DFT results

Formula	Symmetry	Case	Functional	Remark	Energy of formation [eV]
hexagonal PdAg$_{3}$	P6$_{3}$/mmc, no. 194	neutral Ag$_\text{Pd}$ center, 24-atom simulation cell, Pd-rich chemical potentials	r2SCAN+SOC	doubtful: it includes the strain energy of another functional's geometry	0.3
Hf3S4Te2	P3m1	neutral Hf vacancy (site 2 of 3), 36-atom cell, from the pure elements	r²SCAN	doubtful: it includes the strain energy of another functional's geometry	7.8